Simulation summary

formula & space group & system & functional & density of states N(E) averaged over approximately E$_{F}$ ± 0.4 eV [states/eV per atom] \\
\hline
BaAg$_{3}$In$_{4}$ & P4/mmm & Al$_\text{In}$ defect, 25% Al-doped & r2SCAN meta-GGA & 0.420 \\
Ti$_{6}$Ru$_{7}$Al$_{16}$ & Fm-3m & - & DFT-LDA & 0.776 \\
CaAu$_{2}$GaGe & P4/nmm & - & HSE06 hybrid DFT & 0.351 \\
NbMoO4 & I-4m2 & - & rev-vdW-DF2+U & 0.278 \\
RuNiCu & P3m1 & Ag$_\text{Ru}$ defect, 1 of 9 replaced & DFT (PBEsol) & 1.176 \\
Ca$_{2}$Au$_{4}$Ga$_{3}$Sn & P-4m2 & V$_\text{Ca}$[0] defect, 30-site supercell & HSE06 hybrid DFT & 0.330 \\
AuBa$_{2}$N$_{2}$ & No. 2 & neutral barium vacancy, 30 atoms per supercell & r²SCAN-L & 0.574 \\
K$_{2}$NaCdF$_{6}$ & I4/m & Hg$_\text{Cd}$ defect, 1 of 4 replaced & DFT-LDA & 0.546 \\